First-principles data

crystal	space group	case	method	remark	result
amorphous Ga-Zn-O with Ga:Zn = 5:1	-	O atom (bonded to 3 Ga at 1.85 to 1.89 Å), undefected host, quenched structure no. 3	r²SCAN with semicore states	such values missed their lab check; a learned potential made the glass	C_Q(¹⁷O) 6.50 MHz
V_As near the Al0.25Ga0.75As/GaAs(001) interface, with the Al0.25Ga0.75As pseudomorphic	-	9.2 Å into the GaAs from interface 1, site bonded to 4 Ga	HSE06	one site in one model; this method missed its lab check; includes rebonding	mass-weighted distortion ΔQ (+1/-1) 14.1 amu^½ Å
a-Si3N4 (NH2 areal density = 4.3 nm⁻², NH areal density = 4.3 nm⁻²)	-	etch step (*N)2(*NH)SiF + HF(g) + H2O(g) → (*N)(*NH)SiF2 + *NH + H2O(g) (HF breaking the Si-N back bond (to *N), with H2O as the proton's relay), attack on the 1.78 Å bond of the Si with pre-reaction bonds to F (1.61 Å) and N (1.70, 1.78, 1.82 Å), in a cell of 1.16 nm²	transition-state theory on r²SCAN+rVV10	this method missed its lab check on barriers; a lower path may exist; its edge-sharing tetrahedra may be unusually reactive; one patch of a glass that a learned potential made; one site of one small amorphous model; the surface is metastable, as it has a lower form	log₁₀ of the surface reaction rate constant k (s⁻¹) from the adsorbed state at 25 °C -16.2; log₁₀ of the surface reaction rate constant k (s⁻¹) from the adsorbed state at 250 °C -3.9; log₁₀ of the surface reaction rate constant k (s⁻¹) from the adsorbed state at 600 °C 2.6
bixbyite In2O3	-	Ge(In)–Mg(In) pair, charge +1, spin 1/2, on the In site with 6 O at a mean 2.18 Å and the In site with 6 O at a mean 2.19 Å, about C1 symmetry, nucleus: O with 1 Mg at 2.09 Å and 3 In at 2.21 to 2.23 Å, 2.53 Å from the atom with the most spin	HSE06	a lower, rearranged state exists	a_iso(¹⁷O) -30.2 MHz; A_dip(¹⁷O) (A∥ = A_iso + 2A_dip) -24.5 MHz; ¹⁷O nuclear quadrupole coupling e²Qq/h -1.82 MHz; EFG asymmetry (Vxx − Vyy)/Vzz 0.58; site spin magnetisation (Voronoi-cell integration) 0.145 electrons; site-projected net spin of s character (PAW sphere) 0.005 electrons
amorphous In-Ga-Zn-O (In:Ga:Zn = 3:1:1)	-	O atom (bonded to 3 In; 2.80 Å from the defect) at an O vacancy (charge +2; the missing O was bonded to 4 In; nearest metals In at 2.2 Å, In at 2.4 Å, In at 2.5 Å, In at 2.8 Å and Zn at 3.3 Å)	r²SCAN	such values missed their lab check; a learned potential made the glass; includes a lasting rearrangement of the glass	C_Q(¹⁷O) 4.76 MHz; electric-field-gradient (EFG) asymmetry η 0.38
AlH2(acac) adsorbed on Al/Cu-terminated η2-CuAl(001) (axes b < c < a)	-	acac: acetylacetonate	rev-vdW-DF2	this method missed its lab check	E_ads (negative if bound) -2.71 eV; formation energy relative to Al(s), CH4(g), H2O(g) and H2(g) 1.52 eV
(001)-(2×1) surface of Si, clean away from the reaction site	-	reaction SiH2Cl* → SiHCl* + H* (decomposition of an adsorbed fragment; the group's H moves to a surface Si atom that is three or more bonds from its site, and its Si atom bonds to a surface Si atom that is two bonds from its site) at the two atoms of one dimer (Ge-SiH2Cl and Ge-Cl), cell cross-section 2.36 nm² parallel to the surface	transition-state theory on r²SCAN+rVV10	this method missed its lab check on barriers; a lower path may exist; may be too high, as neighbouring dimers tilt alike at a saddle; other bonds change too; the reference surface relaxed to a lower form	log10 k (k in s⁻¹) at 400 °C 1.8; log10 k (k in s⁻¹) at 600 °C 4.2; log10 k (k in s⁻¹) at 800 °C 5.8; log10 k (k in s⁻¹) at 1000 °C 6.8
TaSi2	P6222	La diffusing by the vacancy mechanism, replacing silicon, with a silicon-site vacancy as its partner	RPBE on r²SCAN geometries	the same calculation in r2SCAN missed its lab check	Q at fixed vacancy concentration 0.05 eV
bare GaN(10-10)	-	ordered monolayer of the amine C18H39N (R-NH2 → RNH2*, R = octadecyl), 2.43 molecules per nm², 2 per cell	BEEF-vdW on rev-vdW-DF2 geometries	not checked against measurements; protons moved, so the layer isn't quite the equation's product	reaction energy per molecule relative to the uncoated surface and gas-phase molecules (negative = favorable) -2.86 eV
bond-breaking step CH3CH2OH* → CH3CHOH* + hydrogen adatom on iridium (111) with a preadsorbed CH2CHCH2 density of 2.9 nm⁻²	-	1.03 nm² of surface per periodic cell	optB88-vdW//rev-vdW-DF2	the same calculation in rev-vdW-DF2 missed its lab check on clean surfaces' barriers; it binds differently on the clean surface	ETS(covered) − ETS(clean), both relative to the gas phase 0.47 eV
reaction Co(tmeda)Cl2* → Co(CH3N(CH3)CH2CHN(CH3)CH3)Cl2* + H* on Si-terminated CoSi2(111) precovered with 8.1 H per nm²	-	1.49 nm² cell, tmeda: tetramethylethylenediamine	rev-vdW-DF2	the layer has a lower arrangement that the search missed; the barrier may be too low, as DFT didn't follow the whole path	dTS(C-H), breaking bond 1.76 Å; modulus of the imaginary harmonic frequency of the transition structure on a rigid slab 582 1/cm; net Bader charge of the adsorbate at the transition state -0.98 e; ZPE(TS) − ZPE(reactant state) -0.21 eV
bare a-Al2O3 surface	-	surface Al atom (bonded to 4 O, and to P of the adsorbate; 1.2 Å below the adsorbate-free surface's top heavy atom) beside intact adsorbed PH3, surface coverage 0.90 nm⁻²	r²SCAN ΔSCF on r²SCAN+rVV10 geometries	its lab check passed, but had no case like this; one small patch, and a learned potential made the glass	Al 2p3/2 binding energy shift relative to the substrate peak 0.21 eV; initial-state term of ΔEB(Al 2p3/2) relative to the substrate line 0.22 eV; screening component of the substrate-referenced aluminum 2p3/2 binding-energy shift -0.01 eV
gas-phase oxygen transfer Cu(acac) + N2O → CuO(acac) + N2	-	acac: acetylacetonate	PBE0-D3(BJ)//ωB97X-D3(BJ)	the same calculation in ωB97M-V missed its lab check on transition metals' reaction enthalpies	ΔH of reaction at 298 K -38.4 kJ mol⁻¹
α-cristobalite SiO2(101) with 4.9 single silanols per nm²	-	band of the O-H stretch of weakly hydrogen-bonded OH bonded to Si (the higher in wavenumber of 2 such; 3 modes per cell) at the reacting site before the step O-H* + HfCl4 → O-HfCl3* + HCl, 1.6 nm² cell	rev-vdW-DF2	not checked against measurements	surface-normal component of the infrared intensity per cell 8.3 km/mol
bare monoclinic ZrO2(001)	-	ordered monolayer of the alcohol C4H10O (R-OH → RO* + H*, R = butyl, H* on a surface anion), 3.73 molecules per nm², 1 per cell	r²SCAN+rVV10 on rev-vdW-DF2 geometries	not checked against measurements; the surface may rebuild to a lower form	reaction energy per molecule relative to the uncoated surface and gas-phase molecules (negative = favorable) -2.46 eV
the reaction Ru(EtCp)(dmpd)* → Ru(CH3C(CH2)CHC(CH2)CH2)(EtCp)* + H* on Ru(10-15) precovered with 5.9 NH per nm²	-	1.69 nm² cell, dmpd: 2,4-dimethylpentadienyl	RPBE//rev-vdW-DF2	the barrier may be far too high, as the path may not begin at the reactant's lowest pose; the layer rearranges into a higher form than its reference, and a lower one may exist; the search may have missed a lower arrangement of the layer	transition-state energy relative to the gas-phase reactant 2.66 eV
hydroxylated h-La2O3(0001) with 10.0 OH nm⁻²	-	Ta atom (in C8H24N4Ta; bonded to 4 N, and to 2 O of the surface) of the adsorbed product of the step O-H* + Ta(NMe2)5 → O-Ta(NMe2)4* + HNMe2, surface coverage 0.83 nm⁻²	PBEsol ΔSCF on r²SCAN+rVV10 geometries	not checked against measurements; one of several forms of this termination; the surface is metastable, as it has a lower form; the product may have lower forms; a little less sure, as it converged slowly; less sure for a transition metal in a compound	Ta 4f7/2 CLS relative to Ta with 5 N neighbors in gaseous Ta(N(CH3)2)5 -1.05 eV
CdTe	F-43m	tensile loading in the [100] direction, uniaxial stress state	r²SCAN	on a k-mesh that may miss the band edges; past the first instability in r2SCAN	calculated energy gap Eg at tensile strain ε = 30% 0.00 eV
amorphous In-Ga-Zn-O (In:Ga:Zn = 1:4:1)	-	H atom (neighbours Zn at 1.78 Å (which has 3 O), In at 1.87 Å (5 O); nearest O at 2.52 and 2.56 Å) at interstitial H (charge -1; as H on metal; nearest metals Zn at 1.8 Å, In at 1.9 Å, Ga at 2.9 Å, Zn at 2.9 Å and In at 3.1 Å)	r²SCAN	such values missed their lab check, which had only other elements; a learned potential made the glass; usually not the lowest form at this charge; the sign means little, as η is near 1	²H quadrupolar coupling constant (C_Q) 0.037 MHz; electric-field-gradient (EFG) asymmetry η 0.90
MgZn3Se4	P-43m	Pt(Zn), ordered phase of the alloy, optimal growth conditions for incorporation, chemical potentials of -0.21 eV (Pt) and -1.12 eV (Zn) relative to their elemental references	r²SCAN with HSE06 band edges	not checked against measurements	formation energy E_f of the defect with charge +2 for a Fermi level at the top of the valence band 1.28 eV; formation energy E_f of the defect with charge +1 for a Fermi level at the top of the valence band 1.27 eV; formation energy E_f of the defect with charge 0 for a Fermi level at the top of the valence band 2.09 eV; formation energy E_f of the defect with charge -1 for a Fermi level at the top of the valence band 3.75 eV; formation energy E_f of the defect with charge -2 for a Fermi level at the top of the valence band 6.10 eV; E_form (EF at midgap) 2.09 eV
ZnO	-	In(Zn)–Na(Zn) pair, charge 0, atom: O with 2 Zn at 1.95 Å, 1 In at 2.02 Å and 1 Na at 2.21 Å, 2.0 Å from the defect	PBEsol ΔSCF on r²SCAN geometries	such values missed their lab check	change in oxygen 1s binding energy from its perfect-crystal value -0.17 eV
SiC(CH3)(CHC(CH3)(O))(O) adsorbed on Rh(100)	-	-	rev-vdW-DF2	-	d_C–H of the adsorbed species 1.16 Å; d_C–Si of the adsorbed species 2.16 Å
amorphous Al2O3 on β-Ga2O3(-201)	-	O vacancy (charge 0; 0.8 Å into the β-Ga2O3 from the interface; nearest its centre are Ga at 1.5 Å, Ga at 1.9 Å and Ga at 2.3 Å) in a stack	PBEsol on HSE06 geometries	atoms' shifts narrowly missed their lab check; one small model of the interface; the glass has partly ordered	defect-induced initial-state ΔEB(Ga 2p) for one atom at a distance of 1.5 Å from the defect center -0.11 eV; defect-induced initial-state ΔEB(Ga 2p) for one atom at a distance of 1.9 Å from the defect center 0.30 eV; defect-induced initial-state ΔEB(Ga 2p) for one atom at a distance of 2.3 Å from the defect center 0.43 eV; defect-induced initial-state ΔEB(O 1s) for one atom at a distance of 2.6 Å from the defect center 0.41 eV; defect-induced chemical shift of the oxygen 1s binding energy (initial state, one atom, lower-valued of 2 environments at 2.7 Å from the defect centre) -0.14 eV; defect-induced O 1s BE shift without final-state effects (one atom 2.7 Å from the defect center, higher signed value of the 2 site types there) 0.15 eV
HfHCp(NH) adsorbed on Hf/N-terminated HfN(100)	-	-	rev-vdW-DF2	-	minimum bond length from adsorbed-species hafnium to surface nitrogen 2.18 Å; minimum Hf(ads)-Hf(surf) bond distance 3.08 Å; minimum bond length from adsorbed-species hydrogen to surface hafnium 2.02 Å; minimum bond length from adsorbed-species nitrogen to surface hafnium 2.14 Å; longest intra-adsorbate Hf-C bond length 2.55 Å; max. C-C bond length (adsorbate) 1.43 Å